Relaxed structures from a DFT study of interstitial S at the 1/2⟨111⟩ edge dislocation in W (Im-3m)

They can include metastable forms and reference structures, such as a clean host or a free molecule. Learned potentials proposed many of the starting structures, and made any amorphous part.

The defect in the dipole's cell (SW609), relaxed in PBEsol with the first 429 atoms held:
610
Lattice="39.8148 0 0 0.4843 31.2347 -2.5757 0 0 7.7272" pbc="T T T"
W 19.298 15.622 -1.289
W 0.711 15.689 -1.291
W 3.355 15.82 -1.294
W 16.659 15.759 -1.286
W 6.01 15.929 -1.294
W 14.012 15.882 -1.284
W 8.679 15.984 -1.291
W 11.351 15.967 -1.287
W 0.592 20.234 -1.29
W 3.272 20.339 -1.292
W 16.762 20.297 -1.286
W 5.967 20.417 -1.292
W 11.377 20.444 -1.288
W 14.076 20.389 -1.286
W 8.672 20.455 -1.29
W 0.388 24.712 -1.285
W 3.152 24.807 -1.289
W 16.925 24.777 -1.291
W 5.909 24.88 -1.291
W 8.663 24.918 -1.29
W 11.415 24.911 -1.289
W 14.168 24.861 -1.289
W 40.011 29.091 -1.287
W 3.028 29.21 -1.289
W 17.08 29.177 -1.29
W 5.849 29.31 -1.29
W 14.257 29.289 -1.29
W 8.653 29.368 -1.291
W 11.45 29.361 -1.29
W 5.374 9.097 -0.057
W 7.901 9.272 -0.063
W 0.574 0.068 -0.001
W 17.627 0.074 -0.002
W 3.426 0.197 -0.001
W 14.772 0.211 -0.003
W 6.273 0.311 -0.003
W 11.928 0.324 0
W 9.102 0.365 -0.002
W 26.237 4.12 -0.001
W 31.789 4.123 0.001
W 23.455 4.192 0
W 34.573 4.195 0
W 20.657 4.295 0.002
W 37.372 4.295 -0.003
W 0.37 4.408 -0.006
W 17.84 4.415 0.005
W 3.21 4.536 -0.01
W 14.991 4.553 0.006
W 6.105 4.687 -0.01
W 12.079 4.715 -0.001
W 9.093 4.819 0
W 23.569 8.638 -0.002
W 26.292 8.576 -0.002
W 29.019 8.553 -0.001
W 31.748 8.574 0.001
W 34.474 8.634 0.002
W 20.855 8.729 0.001
W 37.193 8.722 -0.002
W 18.154 8.838 0.008
W 39.901 8.827 -0.008
W 2.76 8.949 -0.023
W 15.489 8.968 0.026
W 10.375 9.293 0.041
W 29.024 13.022 -0.001
W 31.713 13.048 0.002
W 23.664 13.137 -0.005
W 26.338 13.055 -0.004
W 34.39 13.124 0.003
W 37.052 13.234 0.002
W 21.007 13.252 -0.003
W 18.364 13.384 -0.001
W 39.701 13.363 0
W 2.523 13.502 -0.004
W 15.731 13.528 0.002
W 5.157 13.643 -0.005
W 7.801 13.742 -0.004
W 13.098 13.666 0.002
W 10.452 13.753 0
W 18.472 17.949 0.001
W 39.592 17.923 -0.003
W 2.43 18.047 -0.005
W 5.097 18.148 -0.005
W 15.82 18.071 0.002
W 7.779 18.21 -0.003
W 10.468 18.217 0
W 13.151 18.166 0.002
W 2.308 22.552 -0.002
W 5.031 22.632 -0.004
W 15.933 22.578 -0.001
W 7.758 22.681 -0.003
W 10.486 22.687 -0.001
W 13.212 22.651 0
W 2.158 26.983 0
W 16.072 27.02 -0.002
W 4.952 27.076 -0.002
W 7.733 27.134 -0.003
W 10.508 27.145 -0.002
W 13.285 27.104 -0.001
W 38.972 31.217 -0.001
W 12.895 9.13 0.063
W 7.845 6.914 1.249
W 36.509 2.071 1.286
W 19.623 2.152 1.289
W 39.346 2.193 1.285
W 2.385 2.325 1.284
W 16.77 2.29 1.288
W 13.895 2.44 1.286
W 5.261 2.468 1.286
W 8.141 2.579 1.282
W 11.014 2.568 1.288
W 28.098 6.325 1.287
W 30.85 6.332 1.288
W 22.591 6.436 1.289
W 25.346 6.362 1.287
W 33.605 6.383 1.288
W 19.829 6.534 1.292
W 36.365 6.465 1.286
W 17.058 6.646 1.3
W 39.13 6.564 1.281
W 2.091 6.674 1.271
W 4.908 6.789 1.259
W 14.248 6.765 1.31
W 11.331 6.902 1.325
W 25.418 10.831 1.284
W 28.12 10.79 1.286
W 30.826 10.796 1.288
W 33.528 10.847 1.29
W 22.728 10.913 1.284
W 36.219 10.936 1.29
W 20.054 11.022 1.287
W 38.894 11.047 1.287
W 17.401 11.149 1.293
W 1.731 11.175 1.279
W 4.355 11.326 1.27
W 14.775 11.3 1.302
W 6.958 11.479 1.267
W 9.565 11.543 1.288
W 12.173 11.461 1.306
W 22.818 15.442 1.283
W 36.124 15.464 1.291
W 20.178 15.576 1.285
W 38.766 15.598 1.287
W 1.592 15.734 1.284
W 17.539 15.714 1.289
W 14.896 15.844 1.292
W 4.239 15.86 1.281
W 12.24 15.945 1.29
W 6.899 15.955 1.283
W 9.57 15.986 1.287
W 1.483 20.271 1.284
W 17.653 20.261 1.288
W 4.169 20.369 1.283
W 6.868 20.435 1.285
W 12.278 20.431 1.289
W 14.973 20.361 1.29
W 9.574 20.457 1.287
W 1.309 24.746 1.289
W 17.845 24.745 1.283
W 4.072 24.835 1.286
W 15.086 24.836 1.286
W 6.828 24.898 1.285
W 9.58 24.921 1.286
W 12.332 24.899 1.287
W 1.141 29.131 1.288
W 18.025 29.135 1.285
W 3.97 29.246 1.286
W 6.786 29.336 1.285
W 12.383 29.343 1.285
W 15.196 29.255 1.286
W 9.586 29.374 1.285
W 3.644 8.994 2.544
W 6.228 9.16 2.504
W 8.746 9.3 2.54
W 18.579 0.028 2.575
W 1.525 0.112 2.575
W 4.377 0.238 2.574
W 15.724 0.166 2.573
W 7.218 0.338 2.571
W 12.874 0.291 2.574
W 10.042 0.362 2.574
W 32.716 4.143 2.576
W 24.384 4.164 2.575
W 35.505 4.226 2.575
W 21.591 4.258 2.577
W 38.308 4.331 2.572
W 1.313 4.449 2.568
W 18.781 4.373 2.579
W 15.946 4.505 2.583
W 4.167 4.583 2.566
W 7.089 4.737 2.574
W 13.058 4.661 2.581
W 10.076 4.81 2.566
W 24.476 8.614 2.573
W 27.2 8.563 2.574
W 29.928 8.555 2.576
W 32.656 8.59 2.577
W 21.758 8.696 2.575
W 35.381 8.661 2.577
W 19.052 8.8 2.581
W 38.098 8.755 2.572
W 0.982 8.865 2.564
W 16.375 8.921 2.593
W 13.754 9.07 2.625
W 11.222 9.255 2.642
W 27.232 13.038 2.573
W 29.921 13.024 2.576
W 24.554 13.105 2.571
W 32.607 13.068 2.578
W 21.891 13.211 2.572
W 35.28 13.158 2.579
W 19.244 13.339 2.574
W 37.936 13.276 2.577
W 0.766 13.408 2.574
W 16.608 13.479 2.577
W 3.401 13.55 2.571
W 13.976 13.623 2.578
W 6.037 13.683 2.571
W 11.336 13.732 2.577
W 8.685 13.758 2.573
W 37.831 17.834 2.575
W 19.353 17.905 2.576
W 0.66 17.966 2.572
W 16.705 18.033 2.577
W 3.317 18.084 2.57
W 14.043 18.138 2.578
W 5.99 18.174 2.571
W 8.675 18.219 2.573
W 11.364 18.205 2.576
W 0.498 22.487 2.577
W 16.838 22.548 2.574
W 3.215 22.581 2.572
W 14.12 22.63 2.576
W 5.939 22.653 2.572
W 8.667 22.688 2.573
W 11.395 22.68 2.575
W 40.102 26.911 2.577
W 3.09 27.016 2.574
W 17.005 26.986 2.572
W 5.88 27.1 2.573
W 8.658 27.144 2.573
W 11.433 27.137 2.574
W 14.212 27.08 2.574
W 20.015 31.216 2.575
W 3.022 6.712 3.841
W 5.87 6.835 3.829
W 5.223 11.382 3.842
W 7.826 11.514 3.846
W 20.57 2.109 3.864
W 37.454 2.111 3.861
W 0.48 2.236 3.86
W 17.724 2.243 3.864
W 3.342 2.372 3.86
W 14.856 2.39 3.862
W 6.223 2.512 3.862
W 11.973 2.532 3.86
W 9.099 2.584 3.859
W 26.263 6.345 3.862
W 29.015 6.322 3.863
W 31.768 6.345 3.864
W 23.51 6.408 3.863
W 34.524 6.407 3.863
W 20.75 6.499 3.866
W 37.286 6.497 3.86
W 0.238 6.599 3.854
W 17.984 6.607 3.872
W 15.193 6.724 3.884
W 8.96 6.919 3.85
W 12.319 6.864 3.899
W 26.318 10.813 3.861
W 29.022 10.786 3.862
W 31.728 10.808 3.864
W 23.624 10.882 3.859
W 34.427 10.874 3.866
W 20.943 10.983 3.861
W 37.113 10.971 3.865
W 18.283 11.105 3.866
W 39.78 11.088 3.86
W 2.609 11.222 3.852
W 15.648 11.246 3.874
W 13.041 11.413 3.883
W 10.437 11.53 3.874
W 21.058 15.53 3.86
W 37.005 15.508 3.865
W 39.646 15.643 3.862
W 18.419 15.668 3.863
W 2.473 15.778 3.858
W 15.778 15.802 3.867
W 5.124 15.897 3.857
W 13.127 15.916 3.867
W 7.788 15.974 3.86
W 10.46 15.981 3.864
W 18.542 20.222 3.863
W 39.518 20.195 3.863
W 2.377 20.306 3.859
W 15.868 20.331 3.865
W 5.068 20.395 3.859
W 7.77 20.447 3.861
W 13.178 20.412 3.865
W 10.476 20.453 3.863
W 2.231 24.778 3.863
W 16.005 24.808 3.861
W 4.99 24.859 3.861
W 7.746 24.911 3.861
W 10.498 24.919 3.862
W 13.25 24.882 3.862
W 39.063 29.049 3.864
W 18.971 29.092 3.86
W 2.086 29.171 3.863
W 16.137 29.217 3.861
W 4.91 29.28 3.861
W 13.319 29.319 3.861
W 7.72 29.356 3.861
W 10.518 29.371 3.861
W 16.676 0.12 5.149
W 5.325 0.277 5.149
W 13.822 0.253 5.149
W 8.161 0.356 5.148
W 36.438 4.259 5.149
W 39.246 4.369 5.146
W 2.259 4.491 5.142
W 5.133 4.634 5.141
W 11.078 4.768 5.137
W 25.384 8.593 5.149
W 39.001 8.79 5.146
W 1.873 8.905 5.135
W 4.513 9.043 5.108
W 7.064 9.223 5.073
W 28.128 13.027 5.149
W 25.445 13.078 5.147
W 22.777 13.173 5.147
W 20.125 13.295 5.148
W 1.645 13.455 5.149
W 4.278 13.598 5.146
W 6.918 13.717 5.147
W 38.711 17.879 5.149
W 1.544 18.008 5.147
W 4.206 18.118 5.146
W 6.884 18.195 5.147
W 17.742 22.515 5.148
W 4.122 22.608 5.147
W 6.848 22.669 5.148
W 17.939 26.949 5.147
W 6.806 27.119 5.148
W 9.583 27.148 5.149
W 15.141 27.052 5.149
W 39.438 0.025 5.15
W 2.475 0.155 5.151
W 10.984 0.347 5.151
W 25.311 4.14 5.151
W 30.863 4.108 5.152
W 22.524 4.224 5.152
W 33.644 4.167 5.151
W 19.72 4.334 5.154
W 16.896 4.459 5.158
W 14.028 4.606 5.156
W 8.095 4.783 5.159
W 28.11 8.556 5.15
W 30.838 8.562 5.152
W 33.565 8.611 5.153
W 22.663 8.666 5.15
W 36.287 8.69 5.151
W 19.952 8.763 5.154
W 17.263 8.878 5.163
W 14.616 9.017 5.187
W 12.057 9.2 5.225
W 9.556 9.3 5.156
W 30.817 13.033 5.152
W 33.499 13.094 5.154
W 36.167 13.195 5.154
W 38.819 13.319 5.152
W 17.486 13.431 5.151
W 14.854 13.577 5.154
W 12.218 13.703 5.154
W 9.568 13.762 5.15
W 20.233 17.86 5.15
W 17.589 17.992 5.153
W 14.932 18.106 5.154
W 9.572 18.221 5.15
W 12.259 18.189 5.153
W 1.403 22.52 5.151
W 15.027 22.606 5.151
W 9.577 22.69 5.15
W 12.304 22.668 5.151
W 1.223 26.947 5.152
W 4.022 27.047 5.15
W 12.358 27.123 5.15
W 38.021 31.173 5.15
W 35.567 2.032 6.438
W 21.515 2.067 6.44
W 18.675 2.197 6.44
W 38.399 2.151 6.436
W 1.431 2.28 6.436
W 15.814 2.339 6.439
W 4.301 2.42 6.437
W 12.933 2.49 6.436
W 7.182 2.55 6.436
W 10.057 2.582 6.439
W 27.181 6.332 6.438
W 29.933 6.325 6.439
W 24.428 6.383 6.439
W 32.686 6.362 6.44
W 35.444 6.435 6.438
W 21.671 6.467 6.441
W 38.208 6.53 6.435
W 1.163 6.636 6.426
W 18.907 6.569 6.446
W 3.961 6.749 6.413
W 6.849 6.882 6.393
W 27.219 10.799 6.437
W 29.924 10.788 6.439
W 32.629 10.825 6.441
W 21.835 10.947 6.436
W 24.52 10.855 6.435
W 35.324 10.903 6.442
W 38.005 11.008 6.439
W 0.849 11.131 6.433
W 19.167 11.063 6.44
W 16.523 11.196 6.447
W 3.483 11.273 6.424
W 6.089 11.435 6.417
W 8.694 11.537 6.429
W 35.241 15.422 6.443
W 21.938 15.485 6.435
W 37.886 15.553 6.44
W 16.128 6.685 6.456
W 13.293 6.811 6.466
W 10.273 6.922 6.451
W 13.906 11.357 6.457
W 11.304 11.501 6.455
W 27.287 19.748 -1.293
W 29.908 19.689 -1.281
W 32.517 19.8 -1.283
W 24.681 19.882 -1.288
W 22.062 20.04 -1.285
W 35.124 19.965 -1.287
W 37.754 20.107 -1.289
W 19.423 20.177 -1.286
W 31.884 24.346 -1.291
W 25.209 24.426 -1.269
W 34.695 24.492 -1.282
W 22.423 24.558 -1.285
W 37.456 24.606 -1.287
W 19.672 24.675 -1.29
W 28.54 28.647 -1.295
W 31.431 28.708 -1.312
W 25.649 28.768 -1.271
W 34.313 28.838 -1.299
W 22.765 28.92 -1.282
W 37.176 28.971 -1.29
W 19.914 29.053 -1.288
W 28.249 24.318 -1.207
W 30.559 26.501 -0.078
W 29.012 4.094 -0.001
W 26.376 17.536 0
W 29.026 17.48 0.001
W 31.683 17.516 -0.002
W 34.322 17.641 0
W 23.74 17.666 0.002
W 21.109 17.809 0.001
W 36.954 17.784 -0.001
W 29.034 21.936 -0.011
W 31.553 21.995 0.033
W 26.524 22.053 -0.016
W 23.954 22.217 -0.004
W 34.108 22.192 0.013
W 36.743 22.332 0.002
W 21.314 22.362 0
W 39.419 22.448 0.001
W 18.635 22.477 -0.001
W 27.474 26.47 0.037
W 33.517 26.628 -0.011
W 24.523 26.664 0.004
W 21.679 26.793 0.001
W 36.365 26.761 -0.001
W 18.867 26.914 -0.003
W 39.172 26.876 0.001
W 27.612 30.888 -0.001
W 30.434 30.883 -0.003
W 24.77 30.996 0.005
W 33.273 30.974 -0.007
W 21.916 31.13 0.004
W 36.124 31.095 -0.005
W 30.177 24.234 1.06
W 25.279 1.924 1.288
W 28.077 1.867 1.286
W 30.872 1.886 1.285
W 22.458 2.029 1.289
W 33.684 1.965 1.286
W 25.469 15.326 1.285
W 28.136 15.26 1.287
W 30.808 15.267 1.289
W 33.474 15.342 1.291
W 28.159 19.701 1.28
W 30.78 19.71 1.293
W 25.55 19.832 1.287
W 33.387 19.855 1.294
W 22.938 19.992 1.289
W 35.998 20.015 1.287
W 20.306 20.134 1.289
W 38.637 20.15 1.286
W 26.121 24.368 1.252
W 32.87 24.402 1.298
W 23.357 24.519 1.284
W 35.625 24.53 1.291
W 20.588 24.638 1.286
W 38.373 24.643 1.29
W 29.498 28.64 1.283
W 26.611 28.71 1.298
W 32.39 28.741 1.27
W 23.726 28.866 1.298
W 35.272 28.885 1.279
W 20.862 29.009 1.289
W 38.123 29.013 1.287
W 31.585 26.523 2.547
W 27.163 4.105 2.575
W 29.936 4.098 2.575
W 27.259 17.509 2.577
W 29.914 17.479 2.578
W 24.618 17.62 2.577
W 32.563 17.555 2.576
W 35.199 17.689 2.576
W 21.987 17.761 2.576
W 29.879 21.875 2.578
W 27.349 21.968 2.562
W 32.398 22.083 2.6
W 24.805 22.168 2.567
W 34.982 22.242 2.585
W 22.193 22.316 2.573
W 19.53 22.44 2.574
W 37.63 22.372 2.578
W 28.508 26.401 2.563
W 25.489 26.589 2.588
W 34.476 26.679 2.574
W 22.618 26.752 2.574
W 37.3 26.801 2.576
W 19.801 26.877 2.573
W 28.553 30.868 2.574
W 31.377 30.9 2.572
W 25.722 30.952 2.579
W 34.223 31.011 2.568
W 22.869 31.084 2.581
W 37.075 31.136 2.572
S 28.873 24.005 2.985
W 33.353 28.789 3.849
W 26.214 1.898 3.864
W 29.009 1.866 3.862
W 31.808 1.907 3.862
W 23.4 1.992 3.865
W 34.625 2 3.862
W 26.355 15.297 3.861
W 29.025 15.255 3.864
W 31.699 15.285 3.865
W 23.7 15.398 3.859
W 34.359 15.38 3.867
W 29.029 19.686 3.873
W 26.416 19.783 3.853
W 31.644 19.759 3.869
W 23.809 19.939 3.863
W 34.251 19.916 3.865
W 21.186 20.09 3.865
W 36.873 20.062 3.864
W 31.015 24.29 3.898
W 33.785 24.45 3.873
W 24.207 24.469 3.873
W 21.494 24.599 3.859
W 36.541 24.57 3.868
W 18.754 24.711 3.861
W 39.291 24.678 3.865
W 30.46 28.643 3.853
W 27.577 28.659 3.859
W 24.687 28.811 3.873
W 36.224 28.93 3.859
W 21.814 28.963 3.867
W 26.843 24.289 3.969
W 33.442 17.598 5.149
W 25.66 22.089 5.148
W 32.545 26.577 5.142
W 29.493 30.867 5.146
W 32.325 30.935 5.143
W 35.173 31.052 5.145
W 28.087 4.096 5.151
W 28.14 17.488 5.152
W 30.797 17.495 5.153
W 25.496 17.575 5.154
W 22.863 17.713 5.152
W 36.075 17.737 5.151
W 28.201 21.937 5.156
W 30.704 21.951 5.205
W 33.242 22.139 5.171
W 23.072 22.266 5.151
W 35.854 22.29 5.157
W 20.423 22.401 5.152
W 38.522 22.411 5.153
W 29.496 26.411 5.158
W 26.467 26.556 5.195
W 23.563 26.708 5.161
W 35.419 26.723 5.151
W 20.737 26.836 5.151
W 38.238 26.838 5.152
W 26.668 30.916 5.151
W 23.821 31.038 5.157
W 20.964 31.175 5.153
W 27.147 1.879 6.438
W 29.94 1.872 6.437
W 32.745 1.935 6.436
W 24.34 1.955 6.439
W 27.245 15.275 6.438
W 29.917 15.256 6.439
W 32.587 15.312 6.442
W 24.583 15.36 6.435
